Relaxed structures from a DFT study of Rh on Si's site at the perfect 60° dislocation in Si (Fd-3m)

They can include metastable forms and reference structures, such as a clean host or a free molecule. Learned potentials proposed many of the starting structures, and made any amorphous part.

The defect in the dipole's cell (RhSi575), relaxed in r2SCAN:
576
Lattice="18.2425 -18.9558 -1.0481 21.6862 18.9558 0.6063 0 0 15.3992" pbc="T T T"
Si 23.928 -0.372 -0.213
Si 26.103 0.491 -0.234
Si 17.629 -2.759 -0.066
Si 19.817 -16.2 0.01
Si 22.104 -15.4 0.022
Si 20.058 -6.712 0.046
Si 22.271 -5.909 0.044
Si 15.478 -3.596 0.003
Si 22.124 -3.54 -0.042
Si 24.339 -2.718 -0.027
Si 15.468 -15.43 0.064
Si 15.633 -13.08 0.135
Si 22.273 -13.03 0.07
Si 24.547 -12.264 0.11
Si 17.84 -12.247 0.087
Si 17.892 -9.886 0.105
Si 24.598 -9.867 0.105
Si 20.104 -9.077 0.079
Si 13.5 -6.834 0.145
Si 26.852 -6.63 0.114
Si 15.642 -5.949 0.084
Si 29.106 -3.254 0.122
Si 11.298 -3.179 0.141
Si 13.538 -9.152 0.175
Si 26.853 -9.06 0.162
Si 29.099 -5.722 0.177
Si 11.34 -9.888 0.344
Si 10.892 -0.93 0.329
Si 31.544 -2.61 0.372
Si 9.129 -6.147 0.48
Si 38.789 -0.423 0.516
Si 32.225 -0.296 0.476
Si 34.502 0.4 0.53
Si 6.915 -6.794 0.603
Si 9.144 -3.86 0.588
Si 34.935 2.734 0.726
Si 4.992 -2.747 0.757
Si 30.793 3.837 0.905
Si 33.02 6.762 0.885
Si 5.433 -0.411 0.97
Si 7.707 0.311 1.038
Si 1.14 0.412 0.975
Si 30.806 6.118 1.018
Si 8.398 2.622 1.133
Si 28.601 9.855 1.135
Si 29.191 0.767 1.347
Si 28.681 3.024 1.293
Si 10.84 3.293 1.339
Si 10.84 5.748 1.294
Si 26.463 6.773 1.3
Si 13.086 9.066 1.312
Si 26.409 9.1 1.289
Si 24.305 13.063 1.347
Si 17.677 5.914 1.43
Si 24.301 5.938 1.39
Si 13.093 6.639 1.357
Si 19.89 6.709 1.426
Si 19.838 9.073 1.399
Si 15.343 9.866 1.374
Si 22.05 9.877 1.372
Si 22.097 12.237 1.395
Si 15.389 12.262 1.375
Si 17.664 13.024 1.414
Si 24.46 15.416 1.42
Si 15.623 2.727 1.491
Si 22.314 2.749 1.534
Si 17.832 3.548 1.509
Si 24.46 3.591 1.472
Si 17.828 15.394 1.466
Si 20.115 16.189 1.478
Si 13.976 -0.455 1.671
Si 20.568 -0.405 1.705
Si 16.116 0.39 1.656
Si 22.757 0.41 1.698
Si 27.214 -0.288 1.794
Si 18.749 -15.4 1.946
Si 18.763 -3.561 1.874
Si 25.552 -3.494 1.934
Si 14.376 -2.806 1.922
Si 20.95 -2.754 1.86
Si 16.511 -16.237 1.97
Si 18.926 -13.039 2.002
Si 21.166 -12.236 1.996
Si 21.22 -9.867 2.004
Si 16.799 -9.093 2.036
Si 23.458 -9.076 2.02
Si 16.742 -6.739 2.009
Si 23.424 -6.695 1.981
Si 18.928 -5.922 1.963
Si 25.658 -5.878 2.017
Si 12.364 -3.907 2.046
Si 27.79 -2.605 1.996
Si 14.58 -12.258 2.07
Si 14.615 -9.922 2.096
Si 27.975 -9.913 2.106
Si 30.229 -6.604 2.127
Si 12.435 -6.189 2.121
Si 10.235 -9.166 2.305
Si 32.522 -5.876 2.25
Si 32.645 -3.491 2.29
Si 10.23 -6.866 2.367
Si 34.989 -2.759 2.355
Si 31.283 0.676 2.39
Si 5.867 -5.968 2.549
Si 8.126 -2.952 2.547
Si 35.504 -0.428 2.45
Si 37.769 0.379 2.464
Si 5.939 -3.641 2.65
Si 33.968 3.619 2.677
Si 10.845 -0.896 2.775
Si 31.771 2.939 2.773
Si 34.063 5.946 2.781
Si 2.186 -0.398 2.901
Si 4.474 0.406 2.938
Si 8.566 -0.669 2.959
Si 4.95 2.744 2.995
Si 29.713 6.826 2.98
Si 29.696 9.127 3.04
Si 7.297 3.468 3.059
Si 7.419 5.861 3.091
Si 27.556 6.012 3.221
Si 9.708 6.606 3.194
Si 11.962 9.914 3.216
Si 25.318 9.916 3.208
Si 12.147 2.627 3.319
Si 27.662 3.681 3.304
Si 14.284 5.88 3.302
Si 16.52 6.694 3.341
Si 23.195 6.731 3.311
Si 16.481 9.074 3.307
Si 23.138 9.084 3.291
Si 18.721 9.861 3.323
Si 18.773 12.231 3.336
Si 25.35 12.247 3.253
Si 21.014 13.03 3.33
Si 25.559 2.79 3.41
Si 14.395 3.497 3.379
Si 21.177 3.557 3.437
Si 21.01 5.917 3.356
Si 21.189 15.392 3.392
Si 23.433 16.219 3.372
Si 12.689 0.308 3.499
Si 18.993 2.75 3.455
Si 17.231 -0.419 3.619
Si 19.4 0.403 3.604
Si 23.914 -0.392 3.674
Si 26.075 0.478 3.689
Si 15.49 -3.599 3.847
Si 22.112 -3.552 3.809
Si 17.638 -2.763 3.789
Si 24.327 -2.738 3.827
Si 19.817 -16.198 3.862
Si 15.468 -15.432 3.908
Si 22.099 -15.394 3.872
Si 22.27 -13.027 3.92
Si 17.841 -12.251 3.937
Si 20.102 -9.083 3.928
Si 20.052 -6.717 3.894
Si 15.643 -5.954 3.939
Si 22.265 -5.919 3.893
Si 11.221 -2.997 3.854
Si 15.632 -13.077 3.977
Si 24.544 -12.263 3.957
Si 17.89 -9.89 3.955
Si 24.593 -9.87 3.954
Si 26.85 -9.07 4.013
Si 13.514 -6.872 4.048
Si 26.843 -6.645 3.966
Si 29.095 -5.757 4.03
Si 29.086 -3.308 3.977
Si 13.544 -9.182 4.053
Si 11.338 -9.907 4.199
Si 31.521 -2.649 4.208
Si 9.137 -6.098 4.318
Si 32.135 -0.329 4.3
Si 6.923 -6.758 4.447
Si 9.137 -3.799 4.413
Si 38.804 -0.43 4.378
Si 34.447 0.4 4.366
Si 5.015 -2.749 4.623
Si 34.93 2.733 4.573
Si 33.015 6.741 4.738
Si 1.131 0.416 4.824
Si 30.806 3.779 4.769
Si 5.53 -0.423 4.861
Si 30.801 6.077 4.866
Si 7.875 0.29 4.976
Si 8.43 2.627 4.993
Si 28.6 9.89 4.984
Si 10.846 5.752 5.147
Si 26.432 6.841 5.108
Si 26.398 9.154 5.116
Si 10.855 3.301 5.198
Si 24.296 5.943 5.232
Si 13.097 6.641 5.207
Si 13.088 9.067 5.162
Si 19.836 9.075 5.249
Si 15.346 9.861 5.226
Si 22.048 9.882 5.222
Si 22.097 12.242 5.247
Si 15.394 12.253 5.229
Si 24.311 13.058 5.203
Si 15.608 2.727 5.336
Si 28.715 2.963 5.28
Si 24.449 3.589 5.316
Si 17.672 5.911 5.28
Si 19.886 6.709 5.276
Si 17.667 13.017 5.266
Si 17.837 15.383 5.32
Si 24.473 15.415 5.282
Si 20.118 16.184 5.329
Si 22.3 2.753 5.374
Si 17.823 3.542 5.358
Si 13.844 -0.5 5.492
Si 20.542 -0.412 5.55
Si 16.012 0.379 5.487
Si 22.704 0.408 5.538
Si 18.76 -3.569 5.729
Si 20.943 -2.759 5.712
Si 27.246 -0.322 5.666
Si 16.507 -16.235 5.82
Si 18.748 -15.403 5.799
Si 21.164 -12.24 5.849
Si 23.417 -6.702 5.833
Si 18.931 -5.928 5.815
Si 12.292 -3.738 5.808
Si 25.541 -3.506 5.788
Si 14.379 -2.809 5.759
Si 18.924 -13.042 5.855
Si 14.592 -12.276 5.925
Si 21.217 -9.871 5.856
Si 16.801 -9.095 5.887
Si 23.455 -9.083 5.871
Si 16.747 -6.74 5.861
Si 12.388 -6.063 5.937
Si 25.652 -5.888 5.87
Si 27.789 -2.639 5.852
Si 14.629 -9.95 5.956
Si 27.974 -9.914 5.958
Si 30.23 -6.613 5.984
Si 10.24 -9.147 6.145
Si 32.521 -5.877 6.099
Si 32.643 -3.489 6.14
Si 10.222 -6.844 6.206
Si 34.989 -2.761 6.201
Si 35.481 -0.426 6.288
Si 37.758 0.381 6.307
Si 31.375 0.648 6.271
Si 5.883 -5.959 6.408
Si 8.188 -2.951 6.422
Si 29.091 0.879 6.394
Si 5.984 -3.629 6.515
Si 33.995 3.622 6.537
Si 31.807 2.936 6.644
Si 34.071 5.948 6.635
Si 2.16 -0.396 6.74
Si 4.431 0.416 6.752
Si 4.946 2.748 6.839
Si 29.708 6.844 6.814
Si 8.769 -0.725 6.916
Si 7.295 3.481 6.901
Si 7.416 5.868 6.937
Si 29.701 9.144 6.877
Si 27.501 6.166 7.042
Si 9.707 6.608 7.044
Si 27.575 3.884 7.082
Si 23.14 9.088 7.139
Si 11.964 9.909 7.069
Si 25.327 9.908 7.073
Si 25.364 12.244 7.111
Si 12.151 2.595 7.178
Si 25.557 2.793 7.24
Si 14.392 3.486 7.233
Si 14.282 5.872 7.155
Si 21.011 5.917 7.206
Si 16.518 6.689 7.194
Si 23.195 6.736 7.157
Si 16.48 9.07 7.161
Si 18.719 9.859 7.176
Si 18.77 12.228 7.191
Si 21.01 13.028 7.184
Si 21.181 15.389 7.246
Si 23.419 16.219 7.219
Si 18.988 2.749 7.302
Si 21.173 3.557 7.285
Si 17.212 -0.418 7.438
Si 12.755 0.281 7.423
Si 19.385 0.401 7.442
Si 23.816 -0.401 7.499
Si 25.955 0.441 7.481
Si 17.625 -2.76 7.633
Si 19.815 -16.202 7.717
Si 22.102 -15.403 7.726
Si 20.049 -6.721 7.748
Si 22.26 -5.923 7.745
Si 15.476 -3.597 7.703
Si 22.104 -3.557 7.659
Si 24.313 -2.737 7.676
Si 15.474 -15.436 7.768
Si 15.632 -13.084 7.838
Si 22.271 -13.033 7.772
Si 17.838 -12.252 7.79
Si 24.545 -12.269 7.811
Si 17.888 -9.892 7.807
Si 24.593 -9.873 7.807
Si 20.1 -9.085 7.78
Si 13.499 -6.834 7.844
Si 26.843 -6.646 7.818
Si 15.641 -5.95 7.784
Si 29.093 -3.304 7.834
Si 11.299 -3.177 7.841
Si 13.539 -9.152 7.874
Si 26.85 -9.072 7.865
Si 29.097 -5.757 7.884
Si 11.339 -9.885 8.043
Si 10.894 -0.928 8.028
Si 31.535 -2.639 8.061
Si 9.129 -6.143 8.181
Si 38.778 -0.423 8.242
Si 32.209 -0.33 8.199
Si 34.487 0.392 8.241
Si 6.915 -6.788 8.304
Si 9.145 -3.858 8.289
Si 34.941 2.727 8.432
Si 4.993 -2.748 8.458
Si 30.79 3.836 8.597
Si 33.021 6.766 8.58
Si 5.434 -0.411 8.671
Si 7.709 0.311 8.738
Si 1.134 0.41 8.688
Si 30.806 6.121 8.703
Si 29.036 0.92 8.843
Si 8.398 2.621 8.833
Si 28.597 9.862 8.838
Si 28.623 3.169 8.995
Si 10.841 3.292 9.04
Si 10.84 5.747 8.994
Si 26.432 6.82 9.014
Si 13.088 9.062 9.013
Si 26.395 9.135 8.996
Si 24.307 13.059 9.049
Si 24.443 3.594 9.149
Si 17.677 5.914 9.131
Si 24.288 5.943 9.081
Si 13.094 6.636 9.057
Si 19.89 6.71 9.127
Si 19.838 9.074 9.1
Si 15.344 9.864 9.078
Si 22.05 9.877 9.074
Si 22.098 12.237 9.097
Si 15.39 12.259 9.083
Si 17.664 13.023 9.12
Si 24.461 15.413 9.122
Si 15.621 2.727 9.191
Si 22.297 2.75 9.223
Si 17.83 3.548 9.21
Si 17.827 15.393 9.179
Si 20.113 16.189 9.185
Si 13.976 -0.455 9.373
Si 20.524 -0.412 9.41
Si 27.169 -0.292 9.42
Si 16.116 0.39 9.36
Si 22.695 0.407 9.407
Si 18.755 -3.567 9.575
Si 25.543 -3.492 9.633
Si 14.376 -2.806 9.623
Si 20.939 -2.758 9.562
Si 16.502 -16.239 9.681
Si 18.743 -15.402 9.651
Si 18.923 -13.041 9.705
Si 21.163 -12.238 9.698
Si 21.218 -9.869 9.706
Si 16.793 -9.099 9.737
Si 23.457 -9.077 9.721
Si 16.737 -6.745 9.711
Si 23.421 -6.697 9.682
Si 18.922 -5.928 9.665
Si 25.655 -5.878 9.718
Si 12.364 -3.907 9.746
Si 27.784 -2.603 9.689
Si 14.568 -12.266 9.769
Si 14.608 -9.929 9.797
Si 27.974 -9.916 9.809
Si 30.23 -6.618 9.834
Si 12.435 -6.19 9.822
Si 10.235 -9.167 10.005
Si 32.516 -5.87 9.955
Si 32.626 -3.479 10.006
Si 31.13 0.696 10.016
Si 10.23 -6.867 10.067
Si 34.972 -2.754 10.062
Si 8.127 -2.952 10.248
Si 35.433 -0.415 10.195
Si 37.725 0.382 10.183
Si 5.867 -5.968 10.253
Si 5.941 -3.641 10.351
Si 33.946 3.605 10.369
Si 10.846 -0.897 10.474
Si 31.744 2.921 10.465
Si 34.049 5.934 10.477
Si 2.191 -0.4 10.605
Si 4.478 0.405 10.639
Si 8.568 -0.669 10.659
Si 4.951 2.744 10.697
Si 29.711 6.821 10.675
Si 29.697 9.123 10.736
Si 7.298 3.467 10.76
Si 7.419 5.86 10.793
Si 27.538 6.053 10.92
Si 9.708 6.603 10.896
Si 11.964 9.905 10.918
Si 25.317 9.919 10.928
Si 12.148 2.626 11.02
Si 27.631 3.738 11.012
Si 14.286 5.879 11.004
Si 16.521 6.692 11.044
Si 23.195 6.726 11.015
Si 16.482 9.073 11.011
Si 23.139 9.08 10.993
Si 18.722 9.859 11.025
Si 18.774 12.228 11.04
Si 25.349 12.248 10.962
Si 21.015 13.028 11.033
Si 25.54 2.808 11.077
Si 14.396 3.496 11.081
Si 21.177 3.558 11.138
Si 21.009 5.917 11.059
Si 21.191 15.389 11.096
Si 23.435 16.217 11.075
Si 12.69 0.307 11.201
Si 18.993 2.749 11.156
Si 17.227 -0.421 11.328
Si 23.893 -0.387 11.346
Si 19.394 0.402 11.32
Si 26.044 0.496 11.316
Si 15.487 -3.603 11.549
Si 22.112 -3.549 11.508
Si 17.635 -2.766 11.491
Si 24.324 -2.726 11.525
Si 19.817 -16.197 11.562
Si 15.44 -15.437 11.61
Si 22.099 -15.393 11.572
Si 22.27 -13.026 11.62
Si 17.832 -12.254 11.637
Si 20.1 -9.083 11.629
Si 20.052 -6.717 11.595
Si 15.637 -5.961 11.64
Si 22.266 -5.916 11.593
Si 11.221 -2.998 11.555
Si 15.619 -13.082 11.678
Si 24.544 -12.262 11.658
Si 17.887 -9.892 11.655
Si 24.594 -9.868 11.655
Si 26.848 -9.068 11.714
Si 13.508 -6.881 11.749
Si 26.842 -6.642 11.666
Si 29.091 -5.759 11.726
Si 29.084 -3.315 11.668
Si 13.532 -9.195 11.753
Si 11.325 -9.929 11.897
Si 31.482 -2.616 11.909
Si 9.138 -6.099 12.019
Si 6.925 -6.764 12.147
Si 9.137 -3.801 12.114
Si 38.798 -0.428 12.075
Si 31.888 -0.251 12.062
Si 34.296 0.42 12.091
Si 5.017 -2.75 12.323
Si 34.891 2.731 12.279
Si 32.989 6.713 12.436
Si 1.128 0.416 12.52
Si 30.745 3.717 12.457
Si 5.536 -0.424 12.561
Si 30.776 6.023 12.556
Si 7.879 0.29 12.676
Si 8.432 2.627 12.694
Si 28.603 9.882 12.685
Si 10.847 5.752 12.848
Si 26.445 6.826 12.84
Si 26.404 9.142 12.831
Si 28.665 2.784 12.865
Si 10.856 3.301 12.898
Si 24.303 5.938 12.935
Si 13.098 6.641 12.909
Si 13.088 9.066 12.865
Si 15.344 9.865 12.927
Si 22.051 9.876 12.925
Si 22.1 12.237 12.949
Si 15.391 12.258 12.931
Si 24.312 13.058 12.91
Si 15.612 2.726 13.039
Si 24.458 3.585 13.015
Si 17.674 5.909 12.982
Si 19.889 6.706 12.98
Si 19.838 9.072 12.951
Si 17.665 13.019 12.966
Si 17.83 15.386 13.021
Si 24.476 15.414 12.985
Si 20.114 16.185 13.028
Si 22.308 2.755 13.074
Si 17.829 3.541 13.061
Si 13.844 -0.502 13.195
Si 27.341 -0.189 13.209
Si 16.012 0.378 13.194
Si 22.74 0.415 13.244
Si 20.57 -0.407 13.257
Si 18.765 -3.567 13.429
Si 20.949 -2.755 13.413
Si 16.498 -16.232 13.514
Si 18.743 -15.401 13.495
Si 21.166 -12.233 13.547
Si 23.433 -6.68 13.532
Si 18.932 -5.926 13.515
Si 12.291 -3.741 13.509
Si 25.573 -3.45 13.479
Si 14.378 -2.811 13.46
Si 27.828 -2.537 13.516
Si 18.924 -13.038 13.553
Si 14.577 -12.281 13.625
Si 21.223 -9.861 13.555
Si 16.797 -9.097 13.586
Si 23.464 -9.066 13.571
Si 16.747 -6.741 13.561
Si 12.386 -6.067 13.637
Si 25.671 -5.849 13.568
Si 14.624 -9.954 13.656
Si 27.975 -9.91 13.658
Si 30.228 -6.602 13.684
Si 10.238 -9.155 13.844
Si 32.517 -5.859 13.795
Si 32.628 -3.465 13.836
Si 10.221 -6.851 13.905
Si 34.978 -2.749 13.895
Si 35.448 -0.41 13.961
Si 37.739 0.385 13.99
Si 5.885 -5.962 14.107
Si 8.188 -2.952 14.122
Si 31.044 0.666 14.111
Si 5.985 -3.632 14.215
Si 33.945 3.61 14.239
Si 34.056 5.934 14.335
Si 2.166 -0.395 14.431
Si 4.436 0.417 14.447
Rh 28.797 1.039 14.399
Si 31.752 2.904 14.355
Si 4.949 2.749 14.537
Si 29.719 6.825 14.511
Si 8.768 -0.726 14.616
Si 7.297 3.483 14.6
Si 7.418 5.87 14.637
Si 29.703 9.127 14.574
Si 27.642 3.757 14.745
Si 27.544 6.068 14.739
Si 9.708 6.611 14.744
Si 23.145 9.081 14.842
Si 11.963 9.916 14.769
Si 25.333 9.9 14.781
Si 25.366 12.239 14.815
Si 12.151 2.595 14.878
Si 14.393 3.486 14.934
Si 14.282 5.872 14.855
Si 21.017 5.914 14.909
Si 16.517 6.689 14.893
Si 23.203 6.727 14.863
Si 16.48 9.069 14.859
Si 18.718 9.858 14.874
Si 18.77 12.227 14.888
Si 21.01 13.026 14.881
Si 21.182 15.387 14.941
Si 23.419 16.222 14.915
Si 19 2.749 15.006
Si 25.563 2.811 14.957
Si 21.187 3.554 14.99
Si 17.224 -0.416 15.14
Si 12.752 0.28 15.123
Si 19.403 0.401 15.146
